DFT results

trigonal C4 Ge3 Ti1 (space group P3m1, No. 156) by PET-OMAD-S (machine-learned potential) → formation enthalpy 0.29 eV/atom
CuPd3 (space group I4/mmm) by PET-OMat-S (machine-learned potential) → cell volume per atom 14.5 A^3/atom
rhombohedral barium strontium tungsten oxide (Ba2SrW2O9) (space group R-3m, No. 166) by PBEsol → cell volume per atom 13.5 A^3/atom
CaMgZn2In (space group I-4m2), on the lattice of CaMgZn2Al by r2SCAN → mean NN distance 2.668 angstrom, In-site bond length averaged over the 4 nearest neighbours 2.691 angstrom
tetragonal F1 Li1 Rb2 Te1 (space group P4/mmm, No. 123) by LDA → reciprocal of the direction-averaged inverse hole effective mass 0.436 m_0
orthorhombic ordered Ta0.5Nb0.5As0.5P0.5 (space group Pmm2, No. 25) by SevenNet-l3i5 (machine-learned potential) (remark: without LO-TO splitting) → ω_max(Γ) 345 cm-1
rhombohedral ordered In0.8Ga0.2P0.6Sb0.4 (space group R3m, No. 160) by r2SCAN (remark: without LO-TO splitting) → ω_max(Γ) 321 cm-1
tetragonal lithium strontium arsenide (LiSrAs) (space group P4/nmm, No. 129) by SOGGA → formation enthalpy -1.00 eV/atom